Simulation summary

* Zr(cyclo[CCHCHCHCH])Cl3 adsorbed on Al-terminated D023-ZrAl3(110): rev-vdW-DF2 Zr-Cl bond length within the adsorbate 2.64 Å